{"compound": "monoclinic HfSe6Zr3", "space_group": "C2/m", "method": "r²SCAN+rVV10", "volumetric mass density [g cm⁻³]": 6.76, "energy relative to competing phases [meV atom⁻¹]": 25, "atomization energy per atom [eV per atom]": 5.64, "N(E_F) [per eV per atom]": 0.47}